Q: What does DFT-PBEsol give for In2GaAl2Sb5 (space group I-4m2)?
A: The average volume per atom is 31 A^3/atom.

Q: What does PBEsol+DMFT give for Co$_{3}$NiCu$_{3}$ (space group Imm2, orthorhombic)?
A: The largest local d moment surviving at long times in the paramagnet is 0.901 μB, the highest instantaneous on-site magnetic moment of the d electrons is 1.634 μB and the quasiparticle mass enhancement is 2.293.

Q: What does DFT-PBEsol give for a neutral Zn vacancy (8-fold site) in Ca2Zn3Ga4Al (space group P-4m2) (30-atom cell)?
A: The density of states within about 0.4 eV of the Fermi energy is 0.333 states/eV per atom.

Task: estimate the DFT-r2SCAN result for a neutral Cd-on-Mg antisite (site 1 of 3) in Mg6CdZnS8 (space group P4/mmm) (32-atom cell).
Answer: mean radial displacement of the defect's first coordination shell (positive outward) 0.053 Å and maximum displacement of a host atom from its unrelaxed position 0.061 Å